Crystal; Symmetry; System; Method; Share of κ_lat due to interband phonon tunnelling at 300 K (r2SCAN, Boltzmann equation, mass substitution on one element) [%]; r2SCAN BTE 4ph share of heat-carrying phonon scattering at T = 300 K with mass substitution on one element [%]; Λ50 at 300 K (phonon BTE, r2SCAN, mass of one element changed) [nm]; a-axis lattice thermal conductivity κ_lat at 300 K with mass substitution on one element (r2SCAN, phonon BTE) [W/(m K)]; b-axis lattice thermal conductivity at 300 K (BTE, r2SCAN) with the atomic mass of one element changed [W/(m K)]; c-axis lattice thermal conductivity at 300 K from the Boltzmann transport equation in r2SCAN with the atomic mass of one element altered [W/(m K)]
trigonal As2 Ca1 O6; P-31m; temperature: 300, mass of: Ca, mass: 87.6; Boltzmann equation in r2SCAN, with Ca's mass set to 87.6; 2.04; 4.6; 35.2; 18.22; 18.22; 8.03
monoclinic Ga1 O3 Sb1; P21/c; temperature: 300, mass of: Sb, mass: 209.0; Boltzmann equation in r2SCAN, with Sb's mass set to 209; 10.51; 7.2; 46.2; 4.53; 4.61; 3.38
cubic Mg6 O8 Ti1; Fm-3m; temperature: 300, mass of: Mg, mass: 87.6; Boltzmann equation in r2SCAN, with Mg's mass set to 87.6; 5.22; 6.0; 60.9; 8.62; 8.62; 8.62
orthorhombic Hg1 Mg2 Te3; Imm2; temperature: 300, mass of: Hg, mass: 24.3; Boltzmann equation in r2SCAN+rVV10, with Hg's mass set to 24.3; 2.69; 31.0; 102.2; 4.43; 3.38; 3.69
hafnon (hafnium silicate); -; temperature: 300, grain: 20, mass of: Hf, mass: 91.2; Boltzmann equation in r2SCAN, with Hf's mass set to 91.2; 1.68; 3.9; 59.4; 21.82; 21.82; 25.28
trigonal Bi4 Sn1 Te7; P-3m1; temperature: 300, mass of: Sn, mass: 72.6; Boltzmann equation in r2SCAN+rVV10, with Sn's mass set to 72.6; 13.50; 8.3; 22.4; 1.70; 1.70; 0.56
tetragonal Cd1 Hg1 Mg2 Se4; I-42m; temperature: 300, mass of: Hg, mass: 63.5; Boltzmann equation in r2SCAN+rVV10, with Hg's mass set to 63.5; 4.03; 32.4; 27.3; 3.51; 3.51; 2.53
monoclinic Cu2 Ga2 S3 Se1; C2; temperature: 300, mass of: Ga, mass: 27.0; Boltzmann equation in r2SCAN, with Ga's mass set to 27; 1.79; 10.9; 214.7; 7.31; 6.05; 7.60
orthorhombic Cu3 Na1 O2; Ibam; temperature: 300, mass of: Na, mass: 87.6; Boltzmann equation in r2SCAN, with Na's mass set to 87.6; 6.85; 18.0; 12.4; 2.44; 3.97; 3.91
Mg3TeSe2; Cmc21; temperature: 300, mass of: Te, mass: 79.0; Boltzmann equation in r2SCAN, with Te's mass set to 79; 1.36; 16.6; 79.1; 13.46; 14.59; 15.96
monoclinic indium arsenate (InAsO4); P21/c; temperature: 300, mass of: In, mass: 69.7; Boltzmann equation in r2SCAN, with In's mass set to 69.7; 4.60; 4.5; 23.3; 10.13; 10.08; 10.59
tetragonal Cd4 Mg1 Se5; I-4; temperature: 300, mass of: Mg, mass: 112.4; Boltzmann equation in r2SCAN+rVV10, with Mg's mass set to 112.4; 2.41; 34.9; 168.6; 6.71; 6.71; 5.57
tetragonal Ga1 In1 Mg1 Te4; I-4; temperature: 300, mass of: Mg, mass: 114.8; Boltzmann equation in r2SCAN, with Mg's mass set to 114.8; 1.00; 9.0; 68.0; 4.45; 4.45; 2.64
tetragonal Ag1 Ga1 Mg2 S4; I-42m; temperature: 300, mass of: Mg, mass: 9.0; Boltzmann equation in r2SCAN, with Mg's mass set to 9; 4.29; 20.0; 35.7; 3.57; 3.57; 2.93
tetragonal Au2 Be1 Si1 Te4; I-4; temperature: 300, mass of: Au, mass: 107.9; Boltzmann equation in r2SCAN+rVV10, with Au's mass set to 107.9; 20.51; 29.5; 11.7; 0.62; 0.62; 0.45
orthorhombic CBTSe (BaCu2SnSe4); Ama2; temperature: 300, mass of: Cu, mass: 300.0; Boltzmann equation in r2SCAN, with Cu's mass set to 300; 14.46; 10.6; 35.6; 0.65; 0.53; 0.72
Cu2CdSiSe2S2; C2; temperature: 300, mass of: Cd, mass: 65.4; Boltzmann equation in r2SCAN, with Cd's mass set to 65.4; 3.15; 14.4; 112.8; 3.27; 3.50; 3.65
orthorhombic Ba1 Mg1 Sb2 Sr1; Cmc21; temperature: 300, mass of: Sb, mass: 74.9; Boltzmann equation in r2SCAN+rVV10, with Sb's mass set to 74.9; 4.38; 6.9; 25.5; 2.49; 1.45; 1.80
orthorhombic lanthanum scandate; Pnma; temperature: 300, mass of: La, mass: 164.9; Boltzmann equation in r2SCAN, with La's mass set to 164.9; 8.10; 7.8; 79.6; 4.75; 5.33; 5.66
MgHgTe2; I-42d; temperature: 300, mass of: Mg, mass: 200.6; Boltzmann equation in r2SCAN, with Mg's mass set to 200.6; 7.22; 35.4; 41.4; 1.13; 1.13; 1.18
rhombohedral Al1 Sb1 Se1 Zn1; R3m; temperature: 300, mass of: Se, mass: 127.6; Boltzmann equation in r2SCAN+rVV10, with Se's mass set to 127.6; 0.86; 11.7; 73.9; 7.96; 7.96; 9.65
hexagonal Ca1 P2 Sr1; P-62m; temperature: 300, grain: 20, mass of: Sr, mass: 40.1; Boltzmann equation in r2SCAN, with Sr's mass set to 40.1; 7.00; 7.0; 20.4; 4.40; 4.40; 4.25
orthorhombic Cu2 S2 Si1 Te2 Zn1; Fmm2; temperature: 300, mass of: Te, mass: 32.1; Boltzmann equation in r2SCAN, with Te's mass set to 32.1; 2.98; 14.5; 107.6; 4.69; 4.50; 4.30
cubic Ce3 Pt3 Sb4; I-43d; temperature: 300, mass of: Pt, mass: 58.7; Boltzmann equation in r2SCAN, with Pt's mass set to 58.7; 10.08; 4.8; 45.2; 3.46; 3.46; 3.46